Simulation summary

r2SCAN shifted to the HSE06 gap with spin–orbit coupling run on F8 H2 Pb1 Si1 (C2/m, No. 12) finished: refractive index at 589 nm nearly normal to the bc plane = 1.52, refractive index for 589 nm light polarised parallel to the b-axis = 1.52, n (λ = 589 nm, E at 3° to c) = 1.60